DFT results

Task: estimate the r²SCAN result for orthorhombic nickel germanide (0 1 0) (5.2 Å film).
Answer: density of states within about 0.4 eV of the Fermi level 0.542 states/eV per atom